Computed values

Cu2FeS4Sn in I-42m, No. 121, +3% [110] uniaxial strain by GGA-PBE → theoretical E_g 0.0 eV [expt.: unstrained Cu2FeS4Sn (I-42m): band gap 1.5 eV]